DFT results

## trigonal SrZnPdF6(10-11) surface (space group P312), outermost layer F, subsurface F and Zn, from the bulk band edges
DFT-HSE06 results
electron affinity (EA): 4.0 eV

## FeBe5 (space group F-43m), (110) surface, ending in half a plane of Be over FeBe3
DFT-r2SCAN results
Fe magnetic moment (topmost sites, within atomic spheres): 2.37 Bohr magnetons

## Al0.938Mo0.062N (space group P6_3mc), statistically disordered mixed crystal
DFT-r2SCAN results
average first-neighbour Al–N interatomic distance: 1.89 Å
average first-neighbour Mo–N interatomic distance: 2.09 Å

## 6H-ZnS (space group P63mc), Zn migration by the vacancy mechanism, charge: 2, path: the easiest
HSE06 on a learned potential's paths results
migration barrier: 1.19 eV

## TiSn3O8 (space group Immm), Sb on Sn's site, site 2b at 0 0.5 0.5
DFT-HSE06 results
remark: further charges may be stable
zero-phonon line for hole capture in charge state 0: 3.08 eV
relaxation energy for hole capture in charge state 0: 0.87 eV
avg. phonon energy (h⁺ capture at q = 0): 78 meV
HR factor S, lower limit (h⁺ capture, charge state 0): 11.1
classical nonradiative hole-trapping barrier (defect charge 0 before capture): 1.41 eV
luminescence peak if a centre of charge 0 captures a hole radiatively: 2.21 eV

## β-Al2TiO5 (space group Cmcm), Mg on Al's site
r2SCAN with HSE06 band edges results
FWHM at 300 K of the luminescence from electron capture by a centre of charge 0: 0.82 eV

## tetragonal ordered Mg0.5Cd0.5Se (space group P-4m2), Cd-site Eu (EuCd), in the growth that favours it most
r2SCAN+rVV10 with HSE06 band edges results
formation energy in the +1 charge state with the Fermi level at the valence band maximum: 0.36 eV
formation energy in the 0 charge state with the Fermi level at the valence band maximum: 1.17 eV

## Zr8Sn (space group I4/mmm), (100) surface, ending in Zr2Sn over 3 Zr and, on the other side, ending in 3 Zr over 3 Zr
DFT-r2SCAN results
average surface energy: 1.74 J/m²
mean surface stress (fxx + fyy)/2 (tension positive): 1.7 N/m

## AgTaO3 (space group R-3c), W on Ta's site
DD-RSH-CAM results
E(+/0) - E_VBM: 3.19 eV
E_CBM - E(+/0): 1.06 eV
E(0/-) - E_VBM: 3.46 eV
E_CBM - E(0/-): 0.79 eV
E(-/2-) - E_VBM: 3.62 eV
E_CBM - E(-/2-): 0.62 eV

## Ba3CaIr2O9 (space group P-3m1), (10-10) surface, ending in half a plane of O over O
DFT-r2SCAN results
Ir magnetic moment (topmost sites, within atomic spheres): 0.57 Bohr magnetons

## BaSr2O3 (space group Immm), (103) surface, ending in BaSr2O3 over BaSr2O3, from the bulk band edges
DFT-r2SCAN results
ionization energy: 3.4 eV

## hexagonal boron nitride, antisite N on the B sublattice (NB)
DFT-HSE06 results
remark: the host may rearrange around N_B(-1); shallow levels aren't counted
minimum stable charge: -1 e

## molybdenite (molybdenum disulphide) (space group P6_3/mmc), Mo-site Ta (TaMo)
r2SCAN+rVV10 with HSE06 band edges results
E(0/-) - E_VBM: 0.09 eV

## cubic Mg6ZrO8 (space group Fm-3m), Mg interstitial (Mg_i)
r2SCAN with HSE06 band edges results
remark: further charges may be stable; The perfect crystal gains by a distortion that a defect or a carrier set off in another calculation, so it is probably unstable at 0 K, and these numbers are for the undistorted form
E(2+/+) - E_VBM: 4.74 eV
E_CBM - E(2+/+): 1.47 eV

## monoclinic ZnTeI (space group C2/m)
r2SCAN+rVV10 results
E_hull: 28 meV atom⁻¹
cohesive energy Ec: 2.37 eV/atom
ρ_calc: 5.34 g/cm^3
formation energy E_f calculated with spin–orbit coupling (SOC): -0.475 eV/atom

## monoclinic ordered Ga0.75Al0.25N (space group Pm), Ga-site Co (CoGa), site 1b at 0.0 0.5 0.5
DFT-HSE06 results
E(+/0) - E_VBM: 0.26 eV
E_CBM - E(+/0): 3.46 eV
E(0/-) - E_VBM: 1.66 eV
E_CBM - E(0/-): 2.06 eV